Calculated properties

r2SCAN gives LaIn2BiSe4 (space group P2/m, no. 10) a minimum distance from In to its nearest neighbors of 3.256 angstrom and a distance from indium to the furthest atom in its first coordination sphere of 3.287 angstrom.
PBEsol predicts that In8Ge3 (space group C2/m, no. 12) has a minimum distance from In to its nearest neighbors of 3.081 angstrom and a distance from indium to the furthest atom in its first coordination sphere of 3.416 angstrom.
r2SCAN predicts that Hf5TiRh8In2 (space group P2/m, no. 10) has a minimum distance from In to its nearest neighbors of 2.805 angstrom and a distance from indium to the furthest atom in its first coordination sphere of 3.293 angstrom.
r2SCAN predicts that La3Pt3InGaSn (space group Pm) has a minimum distance from In to its nearest neighbors of 2.853 angstrom and a distance from indium to the furthest atom in its first coordination sphere of 3.496 angstrom.